Formula	Symmetry	Case	Functional	Remark	Result	experiment
wurtzite AlAs	P63mc	-1% biaxial strain in the (10-10) plane	PBE0	-	calculated smallest direct gap 3.070 eV	unstrained AlAs (cubic, F-43m): smallest direct gap 2.95 eV
Ba3HfZr2O9	P4/mmm, tetragonal	in the unit cell of Ba3HfTi2O9	GGA-PBE	-	calculated band gap 3.46 eV	-
K2FCl	P4/mmm	-	GGA-PBEsol	-	crystallographic density Dx 2.150 g/cm3; average nearest-neighbour interatomic distance 2.947 Å; unit-cell parameter a 4.168 Å; lattice constant c 5.896 Å; average K-site bond length (6 nearest neighbors) 2.948 Å	-
In6NP5	C222, orthorhombic	-	GGA-PBE	-	unit-cell parameter a 5.812 Å; unit-cell edge length b 17.34 Å; lattice constant c 5.816 Å; crystallographic density Dx 4.861 g/cm3; average nearest-neighbour interatomic distance 2.434 Å	-
Sc2Ga3Al3N8	Pm, monoclinic	-	GGA-PBEsol	-	average Sc-site bond length (4 nearest neighbors) 2.041 Å	-
MgZr2N3Br	P4/mmm	-	PET-OMAD-S (machine-learned potential)	-	min. optical phonon freq. at Γ (imag. as negative) 53.01 1/cm	-
InScAl2N4	Pm, monoclinic	-	GGA-PBE	-	crystallographic density Dx 4.400 g/cm3; average nearest-neighbour interatomic distance 1.958 Å; unit-cell parameter a 5.202 Å; unit-cell edge length b 3.313 Å; lattice constant c 5.906 Å; ∠(a, c) of the conventional cell 90.16 degrees	-
KScSn2O6	P4/mmm, tetragonal	-	MACE-MPA-0+D3(BJ) (machine-learned potential)	without LO-TO splitting	highest-frequency Γ mode without LO–TO splitting 809 1/cm	-